Formula  Space group  System  Theory  Remark  Result
clean c-TaN(100) with a distorted structure  -  N atom (bonded to 2 C and Sn; N-C 1.43 to 1.44 Å, N-Sn 2.13 Å) of intact adsorbed Sn(NMe2)4, adsorption density 0.65 nm⁻²  RPBE ΔSCF on r2SCAN+rVV10 geometries  its lab check passed, but had no case like this; the thin slab distorts; the surface is metastable, as it has a lower form; the slab is probably too thin, so it may be 0.4 eV off; at best metastable, as a reacted form is lower  core-level N 1s binding energy (from the Fermi level, calibrated to one measured line) 398.70 eV; core-level N 1s binding-energy shift (relative to the substrate's own line) 0.25 eV
periclase (magnesium monoxide)  -  point defect Os_{Mg}, spin state with total moment 0 μB for defect charge 0 and 1 μB for defect charge -1  HSE06  such values missed their lab check  relaxation energy (charge 0, from the geometry of charge -1) 1.86 eV; Huang Rhys factor (charge 0, from the geometry of charge -1) 30; effective phonon energy (charge 0, along the 0/-1 configuration coordinate) 56 meV; effective phonon energy (charge -1, along the 0/-1 configuration coordinate) 53 meV; emission width at 0 K (hole capture at charge -1) 0.77 eV
rutile TiO₂ with 1 Ti replaced by C in a supercell of 16 formula units  -  stress-free, space group Cm, the ideal rutile cell's axes a ≤ b  PBEsol on r2SCAN+rVV10 geometries  not checked against measurements  mean Born effective charge of O along a -2.82 e; mean Born effective charge of O along b -2.81 e; mean Born effective charge of O along c -3.45 e
a-Ga₂O₃  -  O atom (neighbours Ga at 1.85 Å (which has 5 O), Ga at 1.87 Å (4 O), Ga at 1.95 Å (5 O); 2.57 Å from the defect) at an O vacancy holding one H (charge -1; as H on metal; the missing O was bonded to 3 Ga; nearest metals Ga at 1.7 Å, Ga at 1.7 Å, Ga at 2.0 Å, Ga at 3.3 Å and Ga at 3.3 Å)  LAK on r2SCAN geometries  such values missed their lab check; a learned potential made the glass; metals trap two of the electrons  quadrupole coupling C_Q of ¹⁷O 4.47 MHz; field-gradient asymmetry η 0.61
zircon-type ZrSiO₄  -  point defect V_{Si}, spin state with total moment 1 μB for defect charge -3 and 0 μB for defect charge -4  HSE06  one charge is never the lowest (negative U); such energies were too low in their lab check  vertical emission energy if radiative (electron capture at charge -3) 1.98 eV; vertical photoionization energy (electron release from charge -4) 5.17 eV; vertical emission energy if radiative (hole capture at charge -4) 1.29 eV; vertical photoionization energy (hole release from charge -3) 4.48 eV
zinc telluride  #216  (111)-oriented surface, Zn atom 1.17 Å beneath the outermost atom on one side of a stepped slab, thickness 21.2 Å, in-plane cell 8.65 Å × 8.65 Å, cell angle 60°  r²SCAN  may depend on the slab's thickness  Bader charge 0.56 e; shortest Zn-Te distance 2.582 Å
hydrogen interstitial (H_i) in amorphous In-W oxide with In:W = 5:1  -  -  r²SCAN  a learned potential made the glass; not checked against measurements; the RPA puts such levels lower in energy; single trapped electrons weren't searched, and may be lower in hybrids  standard deviation over sites of the transition level (+1/-1) 0.16 eV; standard deviation over sites of the transition level (+1/-1, after any downhill hop at each charge) 0.16 eV; standard deviation over sites of the transition level (+1/-1, counting only the hydride at -1) 0.17 eV
additional F atom in a-Ti₄₇N₃₃O₂₀  -  averaged over structural models, ZPE neglected  PBEsol on rescaled r2SCAN geometries  not checked against measurements; the glass itself settled at a saddle, which makes this unsure; a cell of the glass isn't fully settled; the settled glass's own saddles weren't calculated, which makes the barrier unsure; for H in metallic glasses such barriers are mostly above the measured ones; a learned potential made the glass  activation energy of permeation (per atom, from F2 gas) -1.98 eV